compound; system; method; remark; result
C substituting for O together with added H near the amorphous SiO2/amorphous InGaZnO4 interface (structural model 2); depth in a-SiO2 = 1.7 Å, relative to interface 1; HSE; "one site in one model; a metastable level; the passivant doesn't stay bonded at the defect; includes a wider rearrangement of the stack; its depth differs with its charge; this method missed its lab check"; transition level above valence band of amorphous InGaZnO4 (+3/+2) 1.54 eV
O vacancy in the vicinity of the a-InGaZnO4/a-Al2O3 interface; distance to interface 2 = 6.6 Å, in a-InGaZnO4, nearest neighbors 2 × Ga, 1 × In, 1 × Zn; HSE; "one site in one model; the glass itself may hold the carrier; includes a wider rearrangement of the stack; not converged with the cell's size; a lower structure may be missing; this method missed its lab check"; "transition level above valence band of amorphous InGaZnO4 (+2/0) 2.50 eV; transition level below conduction band of amorphous InGaZnO4 (+2/0) 0.12 eV; transition level above valence band of amorphous Al2O3 (+2/0) 2.44 eV; transition level below conduction band of amorphous Al2O3 (+2/0) 3.00 eV"